Computed values

Formula & Space group & Theory & Result \\
\hline
intermetallic Y$_2$RhSn & P4/mmm, no. 123 & r2SCAN & electrons per atom (filled shells, Sn 5p) 2.9; band centre from the Fermi level (filled shells, Sn 5p) -2.58 eV \\
Hf4VIn3 & P4/mmm & r2SCAN & field gradient Vzz (V) 4.01 ×10²¹ V/m²; field gradient's asymmetry (V) 0.00; quadrupole coupling size (V) 5.04 MHz; highest NQR line (V) 1.08 MHz \\
YNi3CuAl & P2/m & r2SCAN & unscreened plasma energy of free electrons 4.67 eV; least unscreened plasma energy over polarisations 4.20 eV; lowest plasmon 14.06 eV; plasmonic quality −ε1/ε2 at 633 nm 0.46; sunlight absorbed by an opaque piece 34 %; daylight through a 10 nm film 28 % \\
intermetallic Nb$_2$MoIr & P4/mmm, no. 123 & r2SCAN & states at the Fermi level per eV per atom of its element (Nb 4d) 0.78; states at the Fermi level per eV per atom of its element (Mo 4d) 0.27; states at the Fermi level per eV per atom of its element (Ir 5d) 0.77 \\
SnICl & Pnma & r2SCAN+rVV10 & mean Bader basin volume (Sn) 24.3 Å³; mean Bader basin volume (I) 43.1 Å³; mean Bader basin volume (Cl) 27.4 Å³ \\
CHf$_2$N & P4/mmm, no. 123 & r2SCAN & absorption of a small sphere in water (400 to 700 nm) 32 μm²/μm³; absorption of a small sphere in water (700 to 1350 nm) 6.1 μm²/μm³ \\
Cs$_4$PbF$_6$ (cesium lead fluoride) & R-3c, no. 167 & r2SCAN & nearest neighbours (Pb–F) 2.45 Å; nearest neighbours (Cs–F) 2.95 Å \\
intermetallic BaAgGa$_2$Al & I-4m2, no. 119 & r2SCAN & mean Bader charge (Ba) 1.21 e; mean Bader charge (Ag) -0.53 e; mean Bader charge (Ga) -0.73 e; mean Bader charge (Al) 0.78 e \\